First-principles data

According to r2SCAN, GaPtIrMg (#216) has an absorption of a small sphere in water (400 to 700 nm) of 19 μm²/μm³ and an absorption of a small sphere in water (700 to 1350 nm) of 5.9 μm²/μm³.
At the r2SCAN level, InAg2Sr2 (#127) shows an absorption of a small sphere in water (400 to 700 nm) of 33 μm²/μm³ and an absorption of a small sphere in water (700 to 1350 nm) of 7.2 μm²/μm³.
At the r2SCAN level, Sc4Ag3Ga (R-3m) shows an absorption of a small sphere in water (400 to 700 nm) of 22 μm²/μm³ and an absorption of a small sphere in water (700 to 1350 nm) of 11 μm²/μm³.
At the r²SCAN+rVV10 level, LiRaPo2 (P4/nmm) shows an absorption of a small sphere in water (400 to 700 nm) of 7.6 μm²/μm³ and an absorption of a small sphere in water (700 to 1350 nm) of 25 μm²/μm³.
At the r2SCAN level, Pt2MgBa2 (#72) shows an absorption of a small sphere in water (400 to 700 nm) of 18 μm²/μm³ and an absorption of a small sphere in water (700 to 1350 nm) of 9.5 μm²/μm³.
At the r²SCAN+rVV10 level, CsIr2Sb2 (I4/mmm) shows an absorption of a small sphere in water (400 to 700 nm) of 16 μm²/μm³ and an absorption of a small sphere in water (700 to 1350 nm) of 4.3 μm²/μm³.
According to r2SCAN, Ag2RhLa (#139) has an absorption of a small sphere in water (400 to 700 nm) of 11 μm²/μm³ and an absorption of a small sphere in water (700 to 1350 nm) of 4.7 μm²/μm³.
At the r²SCAN+rVV10 level, TiAs2Te6 (#12) shows an absorption of a small sphere in water (400 to 700 nm) of 12 μm²/μm³ and an absorption of a small sphere in water (700 to 1350 nm) of 5.1 μm²/μm³.